Calculated properties

According to HSE06 hybrid DFT, ordered Hg0.25Zn0.75Se (Amm2, orthorhombic) has a mean atomic volume of 24.6 Å³/atom.

At the HSE06 hybrid DFT level, N2OZr2 (I4/mmm, tetragonal) (+1.6% (001) biaxial strain, out-of-plane dimension fixed) shows a calculated direct gap Eg,dir of 2.925 eV.